Calculated properties

DFT-PBEsol gives Sc₂ZrC₄ (space group No. 123) a volume of 12 Å³/atom.
DFT-r2SCAN gives FeCoAl (space group No. 156) a volume of 12 Å³/atom.
DFT-r2SCAN gives MoBO3 (space group P-62c) a volume of 10 Å³/atom.
DFT-r2SCAN gives Li₂Pd₂H₃ (space group No. 65) a volume of 9 Å³/atom.
DFT-r2SCAN gives Cd2SeS (space group Pna21) a volume of 27 Å³/atom.
DFT-r2SCAN predicts that YCu2ScO4 (space group R-3m) has a volume of 14 Å³/atom.
r²SCAN+rVV10 predicts that Cs₄Pd (space group No. 63) has a volume of 77 Å³/atom.
DFT-r2SCAN predicts that ZrTiN (space group No. 59) has a volume of 14 Å³/atom.